Simulation summary

HSE06 ΔSCF on r2SCAN+rVV10 geometries run on Si(100)-(2×1):H,NH2 with one of each on every dimer and all NH2 along the same edge of the row, C atom (in C2H6In; bonded to 3 H and In; one of 2 alike) of the adsorbed product of the step N-H* + InMe3 → N-InMe2* + CH4, coverage 0.85 × 10¹⁴ cm⁻² (remark: not checked against measurements; the product may have lower forms) finished: chemical shift ΔEb of the C 1s core level relative to C with 3 H and one In as bonded neighbours in an isolated In(CH3)3 molecule = -1.40 eV
PBEsol ΔSCF on r2SCAN+rVV10 geometries run on pristine platinum (111) substrate, C atom (in C3H9Si; bonded to 3 H and Si; one of 3 alike) of the adsorbed product of the step SiHMe3 → SiMe3* + H*, coverage 0.94 × 10¹⁴ cm⁻² (remark: not checked against measurements; the program warned about the relaxation's electronic state; the product may have lower forms) finished: core-level C 1s binding-energy shift (relative to C bonded to 3 H and Si in gaseous SiHMe3, after adding the adsorbate-free surface's work function) = -1.26 eV
r2SCAN ΔSCF on r2SCAN+rVV10 geometries run on clean RuAl(110), C atom (bonded to O and Co, and to 2 Ru and Al of the surface; one of 2 alike) of intact adsorbed dicobalt hexacarbonyl tert-butylacetylene, coverage 1.00 × 10¹⁴ cm⁻² (remark: not checked against measurements; partly dissociated, with a bond stretched by over 18%; at best metastable, as a reacted form is lower) finished: core-level C 1s binding-energy shift (relative to C bonded to O and Co in gaseous CCTBA, a mean over 6 such atoms, after adding the adsorbate-free surface's work function) = -3.14 eV, initial-state part of the C 1s shift (relative to C bonded to O and Co in gaseous CCTBA, a mean over 6 such atoms, after adding the adsorbate-free surface's work function) = -0.14 eV, final-state (screening) part of the C 1s shift (relative to C bonded to O and Co in gaseous CCTBA, a mean over 6 such atoms, after adding the adsorbate-free surface's work function) = -3.00 eV
RPBE ΔSCF on r2SCAN+rVV10 geometries run on pristine tungsten (110) substrate, C atom (bonded to 3 C, and to W of the surface) of intact adsorbed Pt(MeCp)Me3, coverage 0.88 × 10¹⁴ cm⁻² (remark: not checked against measurements; partly dissociated, with a bond stretched by over 18%; at best metastable, as a reacted form is lower) finished: core-level C 1s binding-energy shift (relative to C bonded to 3 C and Pt in gaseous Pt(MeCp)Me3, after adding the adsorbate-free surface's work function) = -1.16 eV
HSE06 ΔSCF on r2SCAN+rVV10 geometries run on bare anatase-phase TiO2 (101) substrate, C atom (bonded to H and 3 F) of intact adsorbed CHF3, coverage 0.86 × 10¹⁴ cm⁻² (remark: not checked against measurements) finished: C 1s CLS (ref. C bonded to H and 3 F in CHF3 gas) = -1.22 eV
HSE06 ΔSCF on r2SCAN+rVV10 geometries run on (101) face of alpha-cristobalite SiO2 carrying 4.9 hydroxyls per square nanometre as single silanols, C atom (in C6H16NSi; bonded to 3 H and C; one of 2 alike) of the adsorbed product of the step O-H* + SiMe3(NEt2) → O-SiMe2(NEt2)* + CH4, coverage 0.61 × 10¹⁴ cm⁻² (remark: not checked against measurements; the product may have lower forms) finished: core-level C 1s binding-energy shift (relative to C bonded to 3 H and C in gaseous SiMe3(NEt2)) = 0.11 eV
r2SCAN ΔSCF on r2SCAN+rVV10 geometries run on fluorinated m-HfO2(-111) slab with 18.3 F atoms per nm² of surface, C atom (bonded to 2 H and C, and to Hf of the surface) of intact adsorbed AlEt3, coverage 0.76 × 10¹⁴ cm⁻² (remark: not checked against measurements; the surface is metastable, as it has a lower form; partly dissociated, with a bond stretched by over 18%; a bond of the surface opens) finished: carbon 1s core-electron binding energy shift (ΔCEBE) from C bonded to 2 H, C and Al in an isolated Al(C₂H₅)₃ molecule = 0.90 eV, initial-state part of the C 1s binding-energy shift relative to C bonded to 2 H, C and Al in gaseous AlEt3 = 2.40 eV, ΔEFS, final-state C 1s shift relative to C with 2 H, C and Al neighbours in free triethylaluminium = -1.50 eV
PBEsol ΔSCF on r2SCAN+rVV10 geometries run on amorphous Si3N4 with 4.3 NH2 and 4.3 NH per nm², C atom (in a molecule with no bond to the surface; bonded to 3 H and C) of intact adsorbed acetic acid, coverage 0.86 per nm² (remark: not checked against measurements; one small patch, and a learned potential made the glass; the surface is metastable, as it has a lower form) finished: C 1s binding energy shift relative to C bonded to 3 H and C in gas-phase AcOH = -2.19 eV
PBEsol ΔSCF on r2SCAN+rVV10 geometries run on pristine copper (111) substrate, C atom (bonded to 3 H and O; one of 4 alike) of intact adsorbed Sn(OMe)4, coverage 1.14 × 10¹⁴ cm⁻² (remark: not checked against measurements; partly dissociated, with a bond stretched by over 18%; the hole is probably overscreened in this small cell; a charge-transfer final state, so the main line may lie higher) finished: core-level C 1s binding-energy shift (relative to C bonded to 3 H and O in gaseous Sn(OMe)4, after adding the adsorbate-free surface's work function) = -0.89 eV
CCSD(T) with a fixed core hole on r2SCAN+rVV10 geometries run on gaseous trimethylborane (BMe3), C atom (bonded to 3 H and B; one of 3 alike), free molecule finished: ΔEB(C 1s) relative to C bound to 4 H in CH4(g) = -0.94 eV
HSE06 ΔSCF on r2SCAN+rVV10 geometries run on pristine bixbyite-type In2O3(111), C atom (bonded to 3 H and Si; C-Si 1.88 Å; one of 2 alike) of intact adsorbed SiMe3(NMe2), coverage 0.56 × 10¹⁴ cm⁻² (remark: not checked against measurements) finished: C 1s core-electron binding energy (CEBE) relative to that of C with 3 H and one Si as bonded neighbours in the free Me3SiNMe2 molecule = 0.20 eV
r2SCAN ΔSCF on r2SCAN+rVV10 geometries run on a-InGaZnO4 functionalized with OH at 6.9 groups/nm², C atom (bonded to 3 H and N; C-N 1.46 Å) of intact adsorbed ZrCp(NMe2)3, coverage 0.86 × 10¹⁴ cm⁻² (remark: not checked against measurements; one small patch, and a learned potential made the glass; the surface is metastable, as it has a lower form; at best metastable, as a reacted form is lower) finished: ΔEB(C 1s) vs. gas-phase CpZr[N(CH3)2]3 (C bonded to 3 H and N) = -1.25 eV, initial-state part of the C 1s shift (relative to C bonded to 3 H and N in gaseous ZrCp(NMe2)3) = 0.16 eV
r2SCAN ΔSCF on r2SCAN+rVV10 geometries run on bare NiSi(010), in the setting Pnma, whose b is the shortest axis, C atom (bonded to H and 2 C, and to Ni of the surface) of intact adsorbed Ru(EtCp)2, coverage 0.44 per nm² (remark: not checked against measurements; the thin slab distorts; the surface is metastable, as it has a lower form; partly dissociated, with a bond stretched by over 18%) finished: C 1s core-level shift (CLS), vacuum-aligned by adding the adsorbate-free surface's work function, referenced to C bonded to H, 2 C and Ru in an isolated Ru(EtCp)2 molecule (heavy-neighbour distances 1.43, 1.43 and 2.18 Å) = -0.99 eV, initial-state part of the C 1s shift (relative to C bonded to H, 2 C and Ru in gaseous Ru(EtCp)2, 1.43, 1.43 and 2.18 Å from its heavy neighbours, after adding the adsorbate-free surface's work function) = 1.35 eV, final-state (screening) part of the C 1s shift (relative to C bonded to H, 2 C and Ru in gaseous Ru(EtCp)2, 1.43, 1.43 and 2.18 Å from its heavy neighbours, after adding the adsorbate-free surface's work function) = -2.34 eV
PBEsol ΔSCF on r2SCAN+rVV10 geometries run on chlorinated α-Al2O3(0001), with 5.1 terminal Cl and 5.1 bridging OH per nm², C atom (in C2H5Zn; bonded to 3 H and C) of the adsorbed product of the step O-H* + ZnEt2 → O-ZnEt* + C2H6, coverage 0.73 × 10¹⁴ cm⁻² (remark: not checked against measurements; the product may have lower forms) finished: ΔBE(C 1s) relative to the C bonded to 3 H and C in gaseous diethylzinc = -0.49 eV
PBEsol ΔSCF on r2SCAN geometries run on HfZrO4 (Pc), C on O's site next to Ta on Hf's site, polar orthorhombic phase, Hf and Zr in alternate (001) planes, charge +3, on the O site with 2 Hf at 2.04 to 2.13 Å and 1 Zr at 2.17 Å, atom: C with 2 O at 1.49 to 1.51 Å, 1 Ta at 2.04 Å and 1 Hf at 2.29 Å, part of the defect (remark: such values missed their lab check) finished: C 1s BE shift referenced to the carbon-on-oxygen defect with charge -2 = 5.58 eV
HSE06 ΔSCF run on SiO2/4H-SiC(1-100) interface, C atom (bonded to 4 Si at 1.84 to 1.89 Å; 1.9 Å from the defect's centre; 0.3 Å into the 4H-SiC from the interface) at a Si dangling bond (backed by three C) (charge 0; spin moment 1 μB; 0.3 Å into the 4H-SiC from the interface) in a stack (remark: atoms' shifts narrowly missed their lab check; one small model of the interface; the mean of any spin-split line) finished: ΔEB(C 1s) relative to the same atom in the defect-free system = 0.01 eV
r2SCAN ΔSCF on r2SCAN+rVV10 geometries run on amorphous Ta2O5 with 4.7 OH per nm², C atom (in C12H29N3Ta; bonded to 3 H and C; one of 7 alike) of the adsorbed product of the step O-H* + Ta(NtBu)(NEt2)3 → O-Ta(NtBu)(NEt2)2* + HNEt2, coverage 0.79 per nm² (remark: not checked against measurements; one small patch, and a learned potential made the glass; the surface is metastable, as it has a lower form; the product may have lower forms) finished: core-level C 1s binding-energy shift (relative to C bonded to 3 H and C in gaseous Ta(NtBu)(NEt2)3, C-C 1.53 Å) = -0.91 eV, initial-state part of the C 1s shift (relative to C bonded to 3 H and C in gaseous Ta(NtBu)(NEt2)3, C-C 1.53 Å) = -0.04 eV, final-state (screening) part of the C 1s shift (relative to C bonded to 3 H and C in gaseous Ta(NtBu)(NEt2)3, C-C 1.53 Å) = -0.87 eV
RPBE ΔSCF on r2SCAN+rVV10 geometries run on clean TiN(100), C atom (in C6H14N; bonded to H, N and 2 C; one of 2 alike) of the adsorbed product of the step SiH3* → SiH2* + H* (earlier: SiH3(NiPr2) dissociates at its bond to NiPr2), coverage 0.86 × 10¹⁴ cm⁻² (remark: not checked against measurements; the product may have lower forms; the hole is probably overscreened in this small cell) finished: core-level C 1s binding-energy shift (relative to C bonded to H, N and 2 C in gaseous SiH3(NiPr2), after adding the adsorbate-free surface's work function) = -2.45 eV
r2SCAN ΔSCF on r2SCAN+rVV10 geometries run on pristine aluminum (111) substrate, C atom (in C4F4; bonded to F and 2 C; C-F 1.35 Å, C-C 1.35 to 1.45 Å) of reacted hexafluorobutadiene (split into 2 × F (on Al) and C4F4 (on Al)), coverage 0.91 × 10¹⁴ cm⁻² (remark: not checked against measurements; other products may be lower) finished: core-level C 1s binding-energy shift (relative to C bonded to 2 C and F in gaseous C4F6, after adding the adsorbate-free surface's work function) = -3.88 eV, initial-state part of the C 1s shift (relative to C bonded to 2 C and F in gaseous C4F6, after adding the adsorbate-free surface's work function) = -1.02 eV, final-state (screening) part of the C 1s shift (relative to C bonded to 2 C and F in gaseous C4F6, after adding the adsorbate-free surface's work function) = -2.86 eV
HSE06 ΔSCF on r2SCAN geometries run on h-boron nitride (P6_3/mmc), C–N complex (C(B)–N(B)), at the measured lattice, charge -1, atom: C with 3 N at 1.28 to 1.42 Å, part of the defect (remark: such values missed their lab check) finished: C 1s BE shift referenced to the carbon-on-nitrogen defect with charge -1 = 6.18 eV
PBEsol ΔSCF on r2SCAN geometries run on 4H-silicon carbide, complex formed by Ga on the Si site and vanadium on the Si site, 4H polytype, charge 0, on the Si site with 4 C at 1.89 to 1.90 Å and the Si site with 4 C at 1.88 to 1.89 Å, atom: C with 1 V at 1.87 Å, 2 Si at 1.87 Å and 1 Ga at 2.05 Å, 1.9 Å from the defect (remark: such values missed their lab check) finished: ΔEB(C 1s) relative to the same site in the perfect lattice = -0.22 eV, ΔEB(C 1s) relative to the perfect-crystal C site average = -0.19 eV
PBEsol ΔSCF on r2SCAN+rVV10 geometries run on pristine ruthenium (0001) substrate, C atom (bonded to H, 2 C and Hf, and to Ru of the surface) of intact adsorbed Hf(MeCp)2Me(OMe), coverage 0.63 × 10¹⁴ cm⁻² (remark: not checked against measurements; partly dissociated, with a bond stretched by over 18%; at best metastable, as a reacted form is lower) finished: core-level C 1s binding-energy shift (relative to C bonded to H, 2 C and Hf in gaseous Hf(MeCp)2Me(OMe), a mean over 4 such atoms, after adding the adsorbate-free surface's work function) = -0.11 eV
RPBE ΔSCF on r2SCAN+rVV10 geometries run on bare Ta(110), C atom (in C6H18N3Si; bonded to 3 H and N; 3.9 Å above the adsorbate-free surface's top heavy atom) of reacted SiH(NMe2)3 (split into C6H18N3Si (on Ta) and H (on Ta)), coverage 0.81 per nm² (remark: not checked against measurements; other products may be lower) finished: C 1s CLS (ref.: C bonded to 3 H and N in SiH(NMe2)3 gas, WF of adsorbate-free surface added) = -0.70 eV
PBEsol ΔSCF on r2SCAN+rVV10 geometries run on bare zinc-blende ZnS(110), C atom (bonded to 3 H and O) of intact adsorbed MeOH, coverage 0.82 × 10¹⁴ cm⁻² (remark: not checked against measurements) finished: C 1s binding energy shift relative to C bonded to 3 H and O in gas-phase methanol = -0.53 eV